Computed values

When C2N3Nb3Ta2 (P-6m2) is calculated with MACE-MPA-0 (machine-learned potential) (remark: without LO-TO splitting), the highest zone-center phonon is 536 cm-1.
We ran GGA-PBEsol on AlLi2S2Se2Y (C2) (remark: without LO-TO splitting) and found that its highest zone-center phonon is 416 cm-1.
We ran HSE06 hybrid DFT on B19 WIr (Pmma) (+0.75% biaxial strain in the (100) plane) (remark: without LO-TO splitting) and found that its highest zone-center phonon is 182 cm-1.
When Ca6S8Zr (Fm-3m) is calculated with r2SCAN meta-GGA (remark: without LO-TO splitting), the highest zone-center phonon is 304 cm-1.